Computed values

Na2Co2TeO6 [C2/m] by HSE06 => theoretical band gap 3.0 eV
As2Te2Se [#166] by r²SCAN+rVV10 => theoretical band gap 0.6 eV [experiment: As2Te2Se (amorphous): optical gap = 0.83 eV (298 K, photon energy where absorption coefficient is about 8 cm-1, optical transmission)]